crystal & symmetry & method & E_f [eV per atom] \\
\hline
Hf2Sn & Cmmm & r²SCAN & -0.3 \\